{"compound": "Zr3Ta6BC2", "space_group": "C2/m, monoclinic", "method": "DFT (PBEsol)", "volume [Å³ per atom]": 16.1}
{"compound": "Ca2AgSb", "space_group": "Fm-3m", "method": "DFT (PBEsol)", "volume [Å³ per atom]": 25.7}
{"compound": "W2Rh3Zn", "space_group": "P4/mmm, tetragonal", "method": "PET-OMat-S (machine-learned potential)", "elastic stiffness c44 [GPa]": 142.8, "Poisson's ratio (Hill)": 0.284, "isotropic aggregate V_P [km/s]": 5.237, "polycrystalline transverse sound velocity [km/s]": 2.874, "θ_D from the mean sound velocity [K]": 390.4}
{"compound": "Mo2ZrS3Te3", "space_group": "P3m1, trigonal", "method": "r2SCAN+rVV10", "volume [Å³ per atom]": 23.1}